First-principles data

Formula  Method  Remark  d(ad–Cu), shortest, most stable site [Å]  Height above the topmost atom of the clean surface at the most stable adsorption site [Å]  Bader charge at the lowest-energy site [e]  Unsigned Hirshfeld spin moment of the adatom in its ground-state adsorption site [Bohr magnetons]
single molybdenum adatom on Cu(111) whose surface layer is a quarter Mg  r2SCAN+rVV10  the added element's arrangement is assumed  2.58  1.41  -0.06  3.94